Simulation summary

We ran HSE06 on r²SCAN geometries on an O atom (bonded to 2 In and 1 Ga; 3.42 Å from the defect) at an O vacancy holding one H (charge -1; as H on metal; the missing O was bonded to 1 In and 2 Zn; nearest metals In at 1.7 Å, Zn at 1.8 Å, Zn at 1.9 Å, Zn at 2.5 Å and Zn at 3.2 Å) in a-InGaZnO$_4$ at a low density of 5.24 g/cm³ (remark: such values missed their lab check; a learned potential made the glass; metals trap two of the electrons, and in HSE06 such forms are almost never as stable as charge +1) and found that its ¹⁷O C_Q is 5.71 MHz.
When an O atom (bonded to 4 Zn; 2.97 Å from the defect) at interstitial H (charge +1; as a hydroxyl; nearest metals Zn at 2.4 Å, Zn at 2.5 Å, Zn at 2.5 Å, Zn at 2.6 Å and Ga at 2.8 Å) in amorphous In-Ga-Zn-O (In:Ga:Zn = 1:3:6) is calculated with r2SCAN (remark: such values missed their lab check; a learned potential made the glass; the sign means little, as η is near 1), the ¹⁷O C_Q is 2.21 MHz and the η (EFG) is 1.
We ran r2SCAN on an O atom (bonded to 2 In and 2 Ga; 3.93 Å from the defect) at an O vacancy (charge 0; the missing O was bonded to 1 In, 2 Ga and 1 Zn; nearest metals Ga at 1.6 Å, In at 1.7 Å, Ga at 2.5 Å, Zn at 2.6 Å and In at 3.8 Å) in amorphous In-Ga-Zn-O (In:Ga:Zn = 1:2:1) (remark: such values missed their lab check; a learned potential made the glass; the sign means little, as η is near 1) and found that its ¹⁷O C_Q is 2.30 MHz and its η (EFG) is 0.93.
We ran HSE06 on r²SCAN geometries on an O atom (bonded to 1 In and 3 Zn at 2.00 to 2.16 Å) in amorphous In-Zn oxide (In:Zn = 1:3) (defect-free, quenched sample 1) (remark: such values missed their lab check; a learned potential made the glass; the sign means little, as η is near 1) and found that its ¹⁷O C_Q is 2.00 MHz.
We ran LAK on r²SCAN geometries on an O atom (bonded to 2 In and 1 Ga; 3.35 Å from the defect) at an O vacancy (charge +2; the missing O was bonded to 4 In; nearest metals In at 2.3 Å, In at 2.3 Å, In at 2.6 Å, In at 2.6 Å and In at 3.3 Å) in amorphous In-Ga-Zn oxide (In:Ga:Zn = 4:2:3) (remark: such values missed their lab check; a learned potential made the glass) and found that its ¹⁷O C_Q is 4.33 MHz.
We ran LAK on r²SCAN geometries on an O atom (bonded to 3 In and 1 Zn; 2.73 Å from the defect) at interstitial H (charge -1; as a hydroxyl; nearest metals In at 2.5 Å, Zn at 2.5 Å, In at 2.6 Å, In at 2.6 Å and Zn at 2.7 Å) in amorphous In-Ga-Zn-O (In:Ga:Zn = 2:1:1) (remark: such values missed their lab check; a learned potential made the glass; metals trap two of the electrons, and in HSE06 such forms are almost never as stable as charge +1) and found that its ¹⁷O C_Q is 2.15 MHz.
We ran r2SCAN on an O atom (bonded to 3 In; 3.60 Å from the defect) at interstitial H (charge +1; as a hydroxyl; nearest metals In at 2.5 Å, In at 2.6 Å, In at 2.7 Å, In at 2.7 Å and In at 2.7 Å) in amorphous In$_2$O$_3$ (a-In$_2$O$_3$) (remark: such values missed their lab check; a learned potential made the glass) and found that its ¹⁷O C_Q is 4.72 MHz and its η (EFG) is 0.39.
When an O atom (bonded to 4 In at 2.09 to 2.54 Å) in amorphous In-Ga-Zn-O (In:Ga:Zn = 3:1:2) (quenched structure 7, no defects) is calculated with r²SCAN with semicore states (remark: such values missed their lab check; a learned potential made the glass; the sign means little, as η is near 1), the ¹⁷O C_Q is -2.85 MHz.